Simulation summary

[RPBE//rev-vdW-DF2] Sc(N(CH3)2)2 adsorbed on Al/Sc-terminated Al3Sc(111) (remark: the same calculation in rev-vdW-DF2 missed its lab check): E_f (vs. Sc(s), CH₄(g), NH₃(g), H₂(g)) = 3.22 eV
[r2SCAN+rVV10//rev-vdW-DF2] C₂H₅ on the silicon-terminated PtSi(011) surface, Miller index referred to axes b < a < c (remark: the same calculation in rev-vdW-DF2 missed its lab check): energy of formation from CH₄(g) and H₂(g) = -0.04 eV